DFT results

According to HSE06, CsLi₂LaI₆ in R3, rhombohedral has a calculated energy gap of 4.28 eV.
At the HSE06 level, Mg2NbAg3 in P4/mmm shows a bulk modulus B_0 of 87 GPa.
According to rigid-ion Morse (force field), MgZnTiSnO6 in R3 has a bulk modulus B_0 of 153 GPa.
According to PET-OMAD-S (machine-learned potential), ZrVMo in P3m1, trigonal (on the lattice of ZrNbMo) (remark: without LO-TO splitting) has a top zone-centre optical mode of 208 1/cm.
According to PBEsol, BaRaSr₄S₆ in C2/m, monoclinic has a m_h* (harmonic average over directions) of 0.518 m_e, a Hill-averaged shear modulus G_H of 30.11 GPa, a modulus of elasticity (Hill average) of 75.15 GPa, a highest phonon frequency at q = 0 for the cell used in the calculation of 254.6 1/cm, a mixing energy relative to RaSr₂S₃ and BaSr₂S₃ in the P3̄m1 structure of 1.378 meV atom⁻¹ and a Poisson's ratio (Hill) of 0.248.
According to HSE06, ordered Mg₀.₅Zn₀.₅Te in I4̄2d, tetragonal (+0.5% biaxial strain in the (110) plane) has a lowest zone-center optical phonon frequency (negative if imaginary) of 57.85 1/cm.
According to r2SCAN, RuSi₂Al₆ in P6̄2m, hexagonal has a formation enthalpy of -0.17 eV per atom.
According to PBEsol, CaAuAs in P6̄m2, hexagonal (+3% uniaxial strain along [1-100]) has an average DOS within approximately ±0.2 eV of the Fermi level of 0.291 states/eV per atom, a Fermi-surface average of v_F of 4.543 10⁵ m/s, a strain energy of 5.430 meV atom⁻¹ and a longitudinal stress in uniaxial tension (+) or compression (−) of 2.609 GPa.